Calculated properties

compound, space group, functional, result
ScNiRuP2, I-4m2, r2SCAN meta-GGA, L* 76; CIE 1976 a* coordinate 2; yellowness (b*) 0.00; CIELAB chroma C* 2
Fe2NiIr, I4/mmm, r2SCAN meta-GGA, DOS at EF 0.60 per eV per atom
Y6Mg5Sb, Cmmm, r2SCAN meta-GGA, Bader volume averaged over Y sites 22.6 Å3; Bader volume averaged over Mg sites 28.9 Å3; Bader volume averaged over Sb sites 44.5 Å3
HgBeS2, Cm, r2SCAN meta-GGA, incompressibility 74 GPa